First-principles data

At the r²SCAN+rVV10 level, the (001) surface of NiPd7In2Al2 (Pm) (no spin) shows a surface formation energy of 1.73 J/m².
According to r2SCAN, a (20-21) slab of trigonal Ga11ZnN12 (P31m, #157) has a surface formation energy of 2.07 J/m².
According to r2SCAN, a (001) slab of tetragonal Ca4Ba3H12BrCl (I4mm, #107) has a surface formation energy of 0.10 J/m².
According to r2SCAN, the (110) surface of Ba8Hf3Sb4O24 (Pm-3m) (remark: may be polar) has a surface formation energy of 1.27 J/m².
According to r2SCAN, the (11-20) surface of Ti6TaRu7 (R-3) has a surface formation energy of 2.88 J/m².
According to r²SCAN+rVV10, a (010) slab of orthorhombic InLa3Te2 (Immm, #71) has a surface formation energy of 0.69 J/m².
According to r2SCAN, the (110) surface of FeGa5 (I4/mcm) has a surface formation energy of 0.84 J/m².
At the r²SCAN+rVV10 level, a (102) slab of hexagonal MnVP (P-62m, #189) shows a surface formation energy of 1.96 J/m².
At the r2SCAN level, the (0001) surface of ScZr3C3Cl2 (P3m1) shows a surface formation energy of 0.06 J/m².
According to r²SCAN+rVV10, the (11-1) surface of P4O6 (P21/m) (remark: perhaps lowered by a distortion) has a surface formation energy of 0.08 J/m².
At the r2SCAN level, a (01-15) slab of rhombohedral Li12Ge2S5 (R-3m, #166) (remark: may be polar) shows a surface formation energy of 0.65 J/m².
At the r2SCAN level, a (310) slab of orthorhombic Zn2HgSi3As6 (Pna2_1, #33) (remark: may be polar) shows a surface formation energy of 0.60 J/m².
At the r²SCAN+rVV10 level, a (0001) slab of trigonal W2MgCaN4 (P-3m1, #164) shows a surface formation energy of 2.10 J/m².
According to r2SCAN, the (01-13) surface of LiAgGa2O4 (P-3m1) has a surface formation energy of 1.04 J/m².
At the r2SCAN level, a (010) slab of orthorhombic Hg2Au2Cu (Cmmm, #65) shows a surface formation energy of 0.53 J/m².
According to r2SCAN, a (111) slab of monoclinic ZnBiLaBaO6 (Pc, #7) has a surface formation energy of 1.04 J/m².